DFT results

According to r²SCAN, HfTa2Si2 [P4/mbm] has a density of states within about 0.4 eV of the Fermi energy of 0.252 states/eV per atom.

At the DFT-LDA level, Pb_In (4-fold site) in MgLa2Zn4In3 [C222] (substituted fraction x = 1/9) shows a density of states within about 0.4 eV of the Fermi energy of 0.356 states/eV per atom.

According to r²SCAN, V2WRh [P4/mmm] has a density of states within about 0.4 eV of the Fermi energy of 1.036 states/eV per atom.

According to r²SCAN, CrV2S4 [P-1] (remark: doubtful) has a density of states within about 0.4 eV of the Fermi energy of 0.283 states/eV per atom and a maximum spin magnetic moment on a single atom of 2.756 Bohr magnetons.

According to LDA (VWN), vanadium at the silicon position in CaF2-type NiSi2 (6.25% V doping) has a density of states within about 0.4 eV of the Fermi energy of 0.402 states/eV per atom.

At the HSE level, Pb_In (site 4 of 6) in Au5Ag2In6Sb2 [P1] (substituted fraction x = 1/12) shows a density of states within about 0.4 eV of the Fermi energy of 0.281 states/eV per atom.

At the HSE level, Ta_Nb (site 1 of 2) in Hf4Nb2TiC7 [Imm2] (substituted fraction x = 1/4) shows a density of states within about 0.4 eV of the Fermi energy of 0.189 states/eV per atom.

At the GAM level, Ba4Zn2AgAl [Pmm2] shows a density of states within about 0.4 eV of the Fermi energy of 0.939 states/eV per atom.

At the r²SCAN level, Cu_Pt in Pt2Sn [I4/mmm] (substituted fraction x = 1/16) shows a density of states within about 0.4 eV of the Fermi energy of 0.328 states/eV per atom.

At the r²SCAN level, Nb5Ru [Cmmm] shows a density of states within about 0.4 eV of the Fermi energy of 0.805 states/eV per atom.

At the GGA-PBEsol level, neutral Pt_Ga (4-fold site) in La2Pt4Ga3Al [P-4m2] (30 atoms/cell) shows a density of states within about 0.4 eV of the Fermi energy of 0.629 states/eV per atom.

According to HSE, Mg_In in PdNiIn4 [Fmmm] (substituted fraction x = 1/16) has a density of states within about 0.4 eV of the Fermi energy of 0.342 states/eV per atom.

At the r²SCAN level, Zr_Nb in Nb2V3Rh [P63/mmc] (substituted fraction x = 1/12) shows a density of states within about 0.4 eV of the Fermi energy of 0.984 states/eV per atom.

At the GGA-PBEsol level, Ni3Au [I4/mmm] shows a density of states within about 0.4 eV of the Fermi energy of 1.515 states/eV per atom, a spin polarization ratio near the Fermi energy of -58.58 % and a maximum spin magnetic moment on a single atom of 0.541 Bohr magnetons.

According to HSE, MnAu4Al2 [I4/mmm] has a density of states within about 0.4 eV of the Fermi energy of 0.297 states/eV per atom and a maximum spin magnetic moment on a single atom of 4.289 Bohr magnetons.

According to SCAN+rVV10, Sn substituting for Bi in U3Bi4 [I-43d] (12.5% Sn) has a density of states within about 0.4 eV of the Fermi energy of 3.008 states/eV per atom, a spin polarization ratio near the Fermi energy of 80.21 %, a total magnetic moment per cell of 14.6 Bohr magnetons and a maximum spin magnetic moment on a single atom of 2.345 Bohr magnetons.

According to HISS, In_Ge (9-fold site) in ScNi6Ge4 [P-6m2] (substituted fraction x = 1/12) (remark: doubtful: the average over energy may be far from the value at the Fermi level itself, and can even change the other way) has a density of states within about 0.4 eV of the Fermi energy of 0.330 states/eV per atom.

According to r²SCAN, Pt_Cu (site 1 of 2) in Ti8MnCu3 [P4/mmm] (substituted fraction x = 1/12) has a density of states within about 0.4 eV of the Fermi energy of 0.945 states/eV per atom.

At the HSE level, neutral Mn_Au (14-fold site) in Mn2Au3 [Fmmm] (30 atoms/cell) shows a density of states within about 0.4 eV of the Fermi energy of 0.277 states/eV per atom, a spin polarization ratio near the Fermi energy of -2.82 %, a total magnetic moment per cell of 4.635 Bohr magnetons and a maximum spin magnetic moment on a single atom of 4.460 Bohr magnetons.

At the HSE06+D3(BJ) level, Bi_Se (next to 2 Ti and 1 Zr) in ordered Zr0.5Ti0.5Se2 [P2/m] (12.5% Bi doping) shows a density of states within about 0.4 eV of the Fermi energy of 0.296 states/eV per atom.

At the HSE level, MnFe6Pt2Ni [P4mm] shows a density of states within about 0.4 eV of the Fermi energy of 0.424 states/eV per atom, a spin polarization ratio near the Fermi energy of -46.67 % and a maximum spin magnetic moment on a single atom of 3.966 Bohr magnetons.

At the MS0 level, TaHf2S4Te2 [Cm] shows a density of states within about 0.4 eV of the Fermi energy of 0.504 states/eV per atom.

According to BEEF-vdW, Bi-site Al in A15 Nb3Bi (1 in every 8 substituted) has a density of states within about 0.4 eV of the Fermi energy of 0.932 states/eV per atom.

At the WC level, ω-Ti shows a density of states within about 0.4 eV of the Fermi energy of 1.190 states/eV per atom.

At the GGA-PBEsol level, VTa4NbC6 [P-3m1] shows a density of states within about 0.4 eV of the Fermi energy of 0.361 states/eV per atom.

At the SCAN level, Ti2NbB4 [Immm] shows a density of states within about 0.4 eV of the Fermi energy of 0.294 states/eV per atom.

According to r²SCAN, Mo_Ti (site 3 of 3) in MgTi5N6 [C2/m] (substituted fraction x = 1/15) has a density of states within about 0.4 eV of the Fermi energy of 0.300 states/eV per atom.

At the HSE level, neutral V_Se (site 2 of 3) in LaY4Se5 [R-3m] (30 atoms/cell) shows a density of states within about 0.4 eV of the Fermi energy of 0.455 states/eV per atom.

According to PBEsol+SOC, HfPd3 [Pm-3m] (remark: doubtful: the average over energy may be far from the value at the Fermi level itself, and can even change the other way) has a density of states within about 0.4 eV of the Fermi energy of 0.604 states/eV per atom.

According to SCAN+rVV10, Sc substituting for Zr (3-fold site) in Zr3AlC2 MAX phase [P63/mmc] (4.17% Sc) has a density of states within about 0.4 eV of the Fermi energy of 0.284 states/eV per atom.

At the r²SCAN level, vanadium at the tantalum position in theta-TaN (substituted fraction x = 1/18) shows a density of states within about 0.4 eV of the Fermi energy of 0.045 states/eV per atom.

According to r²SCAN+D3(BJ), Gd_Ta (14-fold site) in Ta2Se [P4/nmm] (substituted fraction x = 1/16) has a density of states within about 0.4 eV of the Fermi energy of 0.516 states/eV per atom and a spin polarization ratio near the Fermi energy of -2.07 %.